- C7H3F2N (space group P2_1/m, #11), at 3 GPa: DSH calculated band gap 5.8 eV
- In2BSbAs2 (space group Imm2), +1% uniaxial strain along [100]: PBEsol volume 25 Å³/atom
- Li2TiCl6 (space group P-31m, #162): r²SCAN+D3(BJ) formation energy -2.0 eV/atom
- Hf5C4P (space group Immm, #71): PBEsol lowest optical phonon at the zone centre (negative if imaginary) 80.74 cm⁻¹